Crystal; Symmetry; Theory; Result
RbAgPbF₆; P312; SevenNet-0 (machine-learned potential); "second-order elastic constant C44 7.68 GPa; isotropic Poisson ratio (VRH) 0.345; longitudinal wave velocity of the polycrystalline aggregate 2.304 km/s; transverse elastic wave velocity in the polycrystal 1.122 km/s; ΘD (elastic) 135.7 K"
AlSc₂In₃N₆; P3m1; PET-OMat-S (machine-learned potential); "second-order elastic constant C44 89.13 GPa; isotropic Poisson ratio (VRH) 0.264; longitudinal wave velocity of the polycrystalline aggregate 6.991 km/s; transverse elastic wave velocity in the polycrystal 3.958 km/s; ΘD (elastic) 576.1 K"
ordered In₀.₂Ga₀.₈As; R3m; GFN1-xTB (tight binding); "second-order elastic constant C44 22.21 GPa; isotropic Poisson ratio (VRH) 0.305; empirically estimated Vickers hardness 3.942 GPa; longitudinal wave velocity of the polycrystalline aggregate 4.203 km/s; transverse elastic wave velocity in the polycrystal 2.228 km/s; ΘD (elastic) 256.1 K"
WMoAl10; P312; PET-OMat-S (machine-learned potential); "second-order elastic constant C44 111.0 GPa; isotropic Poisson ratio (VRH) 0.214; longitudinal wave velocity of the polycrystalline aggregate 7.487 km/s; transverse elastic wave velocity in the polycrystal 4.516 km/s; ΘD (elastic) 597.7 K"
SrCuSF; P4/nmm; PET-OMAD-S (machine-learned potential); "second-order elastic constant C44 41.83 GPa; isotropic Poisson ratio (VRH) 0.283; longitudinal wave velocity of the polycrystalline aggregate 4.818 km/s; transverse elastic wave velocity in the polycrystal 2.650 km/s; ΘD (elastic) 347.3 K"
ZrNiCuAl; F4̄3m; HSE06 hybrid DFT; "second-order elastic constant C44 64.09 GPa; isotropic Poisson ratio (VRH) 0.335; longitudinal wave velocity of the polycrystalline aggregate 5.668 km/s; transverse elastic wave velocity in the polycrystal 2.822 km/s; ΘD (elastic) 386.4 K"
Ca₂MgNAs; P4/mmm; DFT-LDA; "second-order elastic constant C44 68.08 GPa; isotropic Poisson ratio (VRH) 0.175; longitudinal wave velocity of the polycrystalline aggregate 6.899 km/s; transverse elastic wave velocity in the polycrystal 4.328 km/s; ΘD (elastic) 537.8 K"
ordered In₀.₄Al₀.₆Sb₀.₈As₀.₂; R3m; PET-OMAD-S (machine-learned potential); "second-order elastic constant C44 21.65 GPa; isotropic Poisson ratio (VRH) 0.281; empirically estimated Vickers hardness 3.786 GPa; longitudinal wave velocity of the polycrystalline aggregate 4.121 km/s; transverse elastic wave velocity in the polycrystal 2.276 km/s; ΘD (elastic) 243.2 K"